{"compound": "a-SiO2 with 4.1 surface OH sites per nm²", "system": "band of the antisymmetric Si-O stretch of O bonded to two Si (one mode per cell) at the reacting site before the step O-SiHCl2* + H2O → O-SiHCl(OH)* + HCl (earlier: SiHCl3 binds at O-H and loses Cl as HCl), 1.5 nm² cell", "method": "rev-vdW-DF2", "remark": "such values missed their lab check in r2SCAN+rVV10; one small patch, and a learned potential made the glass", "harmonic frequency ω [cm-1]": 1104}
{"compound": "wurtzite GaN", "space_group": "P63mc", "system": "Li(Ga)–Si(Ga) complex, charge -1, Cs symmetry, local vibrational mode: the 3rd highest of 5 found about its light atoms", "method": "PBEsol at r2SCAN's lattice", "remark": "further local modes may be missing; may lie within the host's longitudinal optical band", "harmonic frequency ω [cm-1]": 739}